DFT results

formula, case, functional, remark, indium–oxygen separation along the bond to the leaving group [Å], modulus of the imaginary frequency ω_i [cm-1], d(In–O) of the forming bond [Å], "∠(forming bond, bond to LG) [°]"
the second transition state in the aqueous cleavage of the In-O bond of In(OH)F(H2O)-OIn(OH)2(H2O) (a cluster model of In2O3) by HF with H3O⁺, "3 further explicit waters, etchant at 1 mol/L, its parts already together, a path on which the metal first binds the new group; at this point: In-O forms and In-O breaks", B3LYP-D4/C-PCM, a structure keeps a stray imaginary mode, 2.883, 77, 2.296, 57